## asymmetric CSL grain boundary in bcc Mo (Σ = 27, 35.4°, (1 -4 1)/(-11 -4 5)) with an C interstitial, site ranked 57 of 67 from the most stable by a learned potential, 0.79 solute atoms per nm²
PBEsol + Landauer transport results
remark: the same calculation in r2SCAN missed its lab check on pure metals' clean boundaries
solute-induced increase in specific grain boundary resistance: 0.033 fΩ m²
areal resistance: 0.941 fΩ m²
mean probability of electron backscattering into the (1 -4 1) grain for incidence from that grain: 54.6 %
mean probability of electron backscattering into the (-11 -4 5) grain for incidence from that grain: 53.9 %
Landauer conductance divided by cross-sectional area: 0.5763 ×10¹⁵ S/m²

## H solute at the fcc Cu Σ3 (112)[1-10] STGB, interstitial, 1.6 solute atoms per nm²
r2SCAN + Landauer transport results
remark: this method missed its lab check on pure metals' clean boundaries; may not be converged
solute-induced increase in specific grain boundary resistance: 0.043 fΩ m²
areal resistance: 0.148 fΩ m²
mean electron reflectance: 14.3 %
Landauer conductance divided by cross-sectional area: 0.9657 ×10¹⁵ S/m²